We ran DFT-PBEsol on the (10-10) Sc3RuCo2Sn3 surface [P-62m] (d_slab = 19.2 Å) and found that its total magnetic moment per atom is 0.0 μ_B/atom.
We ran DFT-HSE06 on MgNbCo2 [P4/mmm] and found that its total magnetic moment per atom is 0.5 μ_B/atom.
We ran r2SCAN-L on the (0001) Fe7Ni2 surface [P-3m1] (d_slab = 21.9 Å) and found that its total magnetic moment per atom is 2.3 μ_B/atom.
We ran DFT-PBEsol on the (010) surface of GdSeO3Cl [Pnma] (7.0 Å film) and found that its total magnetic moment per atom is 1.2 μ_B/atom.
We ran rMS-RPBEl on the (110) TiW2Mn surface [F-43m] (d_slab = 10.8 Å) and found that its total magnetic moment per atom is 0.2 μ_B/atom.
When U2PN2 [P-3m1] is calculated with DFT (LDA), the total magnetic moment per atom is 0.2 μ_B/atom.
We ran DFT-r2SCAN on the (11-20) TiIr2RhAl4 surface [R-3m] (d_slab = 4.3 Å) (remark: not the ground state) and found that its total magnetic moment per atom is 0.0 μ_B/atom.
We ran GAM on a film with its surfaces parallel to the (110) planes of Co2AlSi (slab thickness of about 8 Å, indexed in the ordered cell, Al atoms nearest the surface replaced with Ga) and found that its total magnetic moment per atom is 0.2 μ_B/atom.